{"compound": "CH3-terminated amorphous SiO2 (4.1 Si-CH3 nm⁻²)", "system": "surface Si atom (bonded to 2 O and C, and to Cl of the adsorbate; 1.9 Å below the adsorbate-free surface's top heavy atom) beside reacted atomic Cl (bonded to the surface, from which CH3 came loose), coverage 0.69 per nm²", "method": "r2SCAN+rVV10", "remark": "one small patch, and a learned potential made the glass; other products may be lower", "length of the shortest silicon–oxygen bond [Å]": 1.62, "longest Si–O bond [Å]": 1.63, "Si–C bond length [Å]": 1.83, "Si–Cl bond length to the adsorbate [Å]": 2.05}